According to DFT (r2SCAN), niobium tin hydride (Nb3SnH) [Ama2, orthorhombic] (face: (1 1 0), rich: Sn) has a γ_(110) (most stable termination, Sn-rich limit) of 1.45 J/m2 and a WF of the (110) termination with the lowest surface energy at the Sn-rich chemical potential limit of 4.17 eV.